DFT results

We ran DFT-r2SCAN on the (101) LaPt₂Zn₄ surface (P4₂/mnm) and found that its WF is 4.02 eV. We ran r²SCAN+rVV10 on the (331̄) Sc₃SbS surface (C2/c) and found that its surface energy γ is 1.05 J/m^2. When BaZn₂O₃ (Cmc2₁) is calculated with derived from HSE06, and from the study of doping limits (r²SCAN, against HSE06's band edges), the energy difference between the n-type and p-type doping limits is 2.86 eV. When TmFe2Al (P63/mmc) is calculated with DFT-r2SCAN, the bulk modulus K is 98 GPa. We ran DFT-r2SCAN on Zr₂B (P6̄m2) and found that its ΔH_f is -0.51 eV per atom. We ran DFT-r2SCAN on the (100) BaHf₄N₆ surface (C2/m) (remark: may be polar) and found that its surface energy γ is 1.89 J/m^2. When the (0001) CdSb₂O₆ surface (P3̄1m) is calculated with DFT-r2SCAN (remark: may be polar), the surface energy γ is 1.74 J/m^2. We ran the study of adsorption in HSE06 (starting from r²SCAN's structures) on the (131) TiTa₅C₆ surface (C2/m) and found that its energy of oxygen adsorption with the Heyd–Scuseria–Ernzerhof (HSE06) functional is -0.027 eV.